{"compound": "AgAuS4", "space_group": "#13", "system": "neutral silver vacancy, pure-element reservoirs, 24-atom supercell", "method": "MACE-MPA-0 (machine-learned potential)", "remark": "doubtful: it relaxed to a cell whose proportions differ from the given one's by over 8%", "formation energy [eV]": 0.26}
{"compound": "SrPdRhGe2", "space_group": "P4/nmm", "system": "neutral Ge-on-Rh antisite, 30-atom cell, from the pure elements", "method": "PET-OMat-S (machine-learned potential)", "formation energy [eV]": 1.55}
{"compound": "Al2Ga3ScN6", "space_group": "#115", "system": "neutral gallium-on-aluminum antisite defect, pure-element reservoirs, 48-atom supercell", "method": "PET-OMat-S (machine-learned potential)", "formation energy [eV]": 1.83}
{"compound": "K2YBiS4", "space_group": "P2/m", "system": "neutral Y-on-K antisite (site 2 of 2), 32-atom cell, from the pure elements", "method": "r2SCAN meta-GGA", "formation energy [eV]": 1.68}
{"compound": "BiPd4Pt4", "space_group": "#139", "system": "neutral bismuth-on-palladium antisite defect, pure-element reservoirs, 27-atom supercell", "method": "r2SCAN meta-GGA", "formation energy [eV]": 0.66}
{"compound": "Zn2Cd3MgO6", "space_group": "#8", "system": "neutral oxygen vacancy (site 6 of 6), pure-element reservoirs, 24-atom supercell", "method": "r2SCAN+D4", "formation energy [eV]": 3.40}
{"compound": "Al2B4N3P3", "space_group": "#21", "system": "neutral phosphorus vacancy (next to 4 B), pure-element reservoirs, 48-atom supercell", "method": "SevenNet-l3i5 (machine-learned potential)", "formation energy [eV]": 0.76}
{"compound": "Al5Ru6Ta", "space_group": "#65", "system": "neutral ruthenium vacancy (next to 7 Al, 6 Ru and 1 Ta), pure-element reservoirs, 36-atom supercell", "method": "r2SCAN+SOC", "remark": "doubtful: it includes the strain energy of another functional's geometry", "formation energy [eV]": 2.11}
{"compound": "Ga4AgIr3Sr2", "space_group": "#115", "system": "neutral oxygen interstitial, pure-element reservoirs, 30-atom supercell", "method": "HSE06 hybrid DFT", "remark": "doubtful: it includes the strain energy of another functional's geometry", "formation energy [eV]": -1.80}
{"compound": "SnGeSe3", "space_group": "P21/c", "system": "neutral Sn interstitial, 40-atom cell, from the pure elements", "method": "r2SCAN+rVV10", "formation energy [eV]": 1.22}
{"compound": "GeSi7", "space_group": "R3m", "system": "neutral Si-on-Ge antisite (site 1 of 2), 48-atom cell, Ge-rich", "method": "DFT (PBEsol)", "formation energy [eV]": -0.06}
{"compound": "Hf4BN2", "space_group": "#63", "system": "neutral hafnium vacancy (next to 2 B and 3 N), pure-element reservoirs, 42-atom supercell", "method": "r2SCAN meta-GGA", "formation energy [eV]": 3.57}
{"compound": "V3Ta2HfC6", "space_group": "#99", "system": "neutral vanadium vacancy (site 1 of 3), pure-element reservoirs, 48-atom supercell", "method": "SG4", "remark": "doubtful: it includes the strain energy of another functional's geometry", "formation energy [eV]": 4.58}
{"compound": "SnFeMnTa", "space_group": "#216", "system": "neutral iron-on-tin antisite defect, pure-element reservoirs, 32-atom supercell", "method": "DFT (PBEsol)", "remark": "doubtful: the cells may differ in a second way, such as a distortion that only some of them made, so their differences needn't come from the stated change", "formation energy [eV]": 0.78}
{"compound": "Sn2Ge3SiN8", "space_group": "#44", "system": "neutral silicon-on-germanium antisite defect (4-fold site), pure-element reservoirs, 28-atom supercell", "method": "MACE-MPA-0 (machine-learned potential)", "formation energy [eV]": -1.86}
{"compound": "Ti3TaC2N2", "space_group": "R-3m", "system": "neutral Ta vacancy, 32-atom cell, from the pure elements", "method": "HSE06 hybrid DFT", "remark": "doubtful: it includes the strain energy of another functional's geometry", "formation energy [eV]": 5.75}